Calculated properties

compound  case  method  remark  electron-impact TICS at 8 eV [Å²]  electron-impact TICS at 10 eV [Å²]  electron-impact TICS at 12 eV [Å²]  electron-impact TICS at 15 eV [Å²]  electron-impact TICS at 20 eV [Å²]  electron-impact TICS at 30 eV [Å²]
gaseous CBr2I  name: dibromoiodomethyl radical  binary-encounter-Bethe (BEB) theory on Hartree-Fock orbitals with an ωB97M-V threshold  not checked against measurements  0.0166  0.286  1.05  3.37  7.00  11.3
gaseous Pt(allyl)2  name: bis(allyl)platinum  binary-encounter-Bethe (BEB) theory on Hartree-Fock orbitals with an ωB97M-V threshold  not checked against measurements; Hartree-Fock's electronic state may differ from DFT's  0.0280  0.544  1.51  3.71  8.07  14.5
gaseous W(NtBu)2  name: bis(tert-butylimido)tungsten  binary-encounter-Bethe (BEB) theory on Hartree-Fock orbitals with an ωB97M-V threshold  not checked against measurements; Hartree-Fock's electronic state may differ from DFT's; spin-contaminated  0.447  1.16  2.29  4.94  11.5  21.0
gaseous La(NH2)  name: amidolanthanum  binary-encounter-Bethe (BEB) theory on Hartree-Fock orbitals with an ωB97M-V threshold  not checked against measurements; its ionization threshold is unsure; Hartree-Fock's electronic state may differ from DFT's  3.55  5.34  6.68  8.14  9.62  10.7
gaseous MoCpBr  name: bromo(cyclopentadienyl)molybdenum  binary-encounter-Bethe (BEB) theory on Hartree-Fock orbitals with an ωB97M-V threshold  not checked against measurements; Hartree-Fock's electronic state may differ from DFT's  0.156  0.544  1.93  4.52  8.81  14.6
gaseous Mo(NtBu)(NMe2)2  name: (tert-butylimido)bis(dimethylamido)molybdenum  binary-encounter-Bethe (BEB) theory on Hartree-Fock orbitals with an ωB97M-V threshold  not checked against measurements; Hartree-Fock's electronic state may differ from DFT's; a ground state's spin is unsure  0.933  1.77  3.23  6.01  12.9  23.3
gaseous Si(NH3)  name: amminesilicon  binary-encounter-Bethe (BEB) theory on Hartree-Fock orbitals with an ωB97M-V threshold  not checked against measurements  1.21  2.50  3.65  4.98  6.41  8.06
gaseous SiMe2(NiPr2)  name: (diisopropylamido)dimethylsilicon  binary-encounter-Bethe (BEB) theory on Hartree-Fock orbitals with an ωB97M-V threshold  not checked against measurements  0.459  0.924  1.52  3.49  9.45  18.3
gaseous AlCl2(NH3)  name: amminedichloroaluminium  binary-encounter-Bethe (BEB) theory on Hartree-Fock orbitals with an ωB97M-V threshold  not checked against measurements  0.183  0.640  1.05  2.82  5.70  9.45
gaseous TaF3(NH2)  name: amidotrifluorotantalum  binary-encounter-Bethe (BEB) theory on Hartree-Fock orbitals with an ωB97M-V threshold  not checked against measurements; Hartree-Fock's electronic state may differ from DFT's  0.00332  0.177  0.345  0.765  1.88  4.60
gaseous BMe2(NMe3)  name: dimethyl(trimethylamine)boron  binary-encounter-Bethe (BEB) theory on Hartree-Fock orbitals with an ωB97M-V threshold  not checked against measurements  1.24  1.83  2.36  3.77  7.69  13.6
gaseous GeH2(NMe3)  name: dihydrido(trimethylamine)germanium  binary-encounter-Bethe (BEB) theory on Hartree-Fock orbitals with an ωB97M-V threshold  not checked against measurements  0.181  1.04  1.99  3.55  6.68  11.3